* Si dangling bond (backed by three N) with added Cl near the interface of SiO2 on Si3N4 (model 2), in the amorphous Si3N4, 2.3 Å away from interface 1: HISS (remark: one site in one model; shallow levels aren't counted; a lower structure may be missing) stable charge across the gap of amorphous Si3N4 0.00 e